DFT results

[vdW-DF-cx] PbHfO3 (space group P4mm): energy relative to the Pm-3m structure = -9.79 meV/atom